DFT results

formula	space group	system	theory	remark	result
CdZnO2	Pna21	Cd vacancy	HSE06	-	(2+/+) level relative to the valence band maximum 0.01 eV; (2+/+) level's depth below the conduction band minimum 1.59 eV; (-/2-) level relative to the valence band maximum 1.00 eV; (-/2-) level's depth below the conduction band minimum 0.60 eV
GaTeCl	Pnnm	Ga on Te's site	r2SCAN+rVV10 with HSE06 band edges	further charges may be stable; From another starting structure this defect rearranged the whole cell, so a lower form exists, its energies are upper limits, and its levels may be wrong	(3+/2+) level relative to the valence band maximum 0.55 eV; (3+/2+) level's depth below the conduction band minimum 2.48 eV; (2+/+) level relative to the valence band maximum 0.83 eV; (2+/+) level's depth below the conduction band minimum 2.20 eV; (+/-) level relative to the valence band maximum 1.18 eV; (+/-) level's depth below the conduction band minimum 1.85 eV
SbO2F	Cc	N on O's site, site 4a at 0.24 0.38 0.26	HSE06	-	(3+/2+) level relative to the valence band maximum 1.04 eV; (3+/2+) level's depth below the conduction band minimum 2.19 eV; (0/-) level relative to the valence band maximum 2.98 eV; (0/-) level's depth below the conduction band minimum 0.26 eV
NaYRuH6	F-43m	H vacancy	r2SCAN with HSE06 band edges	-	(+/0) level relative to the valence band maximum 1.86 eV; (+/0) level's depth below the conduction band minimum 2.08 eV; (0/-) level relative to the valence band maximum 3.24 eV; (0/-) level's depth below the conduction band minimum 0.71 eV
orthorhombic Ag<sub>2</sub>BiO<sub>3</sub> (silver bismuth oxide)	Pnn2, No. 34	N<sub>O</sub>, site 4c at 0.2 0.82 0.82	r2SCAN with HSE06 band edges	-	(3+/2+) level relative to the valence band maximum 0.17 eV; (3+/2+) level's depth below the conduction band minimum 1.41 eV; (2+/-) level relative to the valence band maximum 0.50 eV; (2+/-) level's depth below the conduction band minimum 1.08 eV
monoclinic HfO<sub>2</sub>	P2<sub>1</sub>/c, No. 14	nearest-neighbor F<sub>i</sub>–Y<sub>Hf</sub> pair	PBE0	the host may rearrange around Y_Hf–F_i(-1); Y_Hf–F_i can rearrange into a lower defect	(-/2-) level relative to the valence band maximum 2.00 eV
orthorhombic LaScO3	Pnma	La vacancy	HSE06	-	(3+/2+) level relative to the valence band maximum 0.51 eV; (3+/2+) level's depth below the conduction band minimum 5.34 eV; (2+/+) level relative to the valence band maximum 0.64 eV; (2+/+) level's depth below the conduction band minimum 5.21 eV; (+/3-) level relative to the valence band maximum 1.31 eV; (+/3-) level's depth below the conduction band minimum 4.53 eV
GaAl3As4	P-43m	C on As's site	r2SCAN with HSE06 band edges	-	(0/-) level relative to the valence band maximum 0.07 eV; (0/-) level's depth below the conduction band minimum 1.82 eV